Computed values

ZnCd3S2Se2 in Cmm2, no. 35, Sb_{Se}, 1 out of 8
functional: r²SCAN
M_tot per cell: 1 μB
maximum local spin moment: 0.263 μB

(100)-oriented MnSr2TeO6 surface in I4/m, no. 87, 5.6 Å thick
functional: HISS
remark: not the ground state
ionisation energy: 6.59 eV